First-principles data

[r2SCAN] Cu2O [Pn-3m], Si on O's site: distance from the Si atom to its nearest neighbour, Cu (charge +2) = 2.14 Å, displacement of the Si atom from the lattice site (charge +2) = 0.99 Å, distance from the Si atom to its nearest neighbour, Cu (charge +1) = 2.19 Å, displacement of the Si atom from the lattice site (charge +1) = 1.12 Å, distance from the Si atom to its nearest neighbour, O (charge 0) = 1.60 Å, displacement of the Si atom from the lattice site (charge 0) = 0.60 Å